First-principles data

Ge1 Li1 Pd1 Rh1 [#62] | r2SCAN meta-GGA | signed spin polarisation of the current (majority +, minority −): 0.0 % | smallest principal plasma frequency: 4.60 eV | free-carrier plasma frequency along the direction where it is highest: 5.80 eV | ρλ: 13.9 10⁻¹⁶ Ω m² | (ρλ)_min (best transport axis): 9.3 10⁻¹⁶ Ω m² | resistivity–mean free path product along the least favorable axis: 18.5 10⁻¹⁶ Ω m²
Hg2CdP2 [I212121] | HSE06 hybrid DFT | enthalpy of formation: 0.10 eV atom⁻¹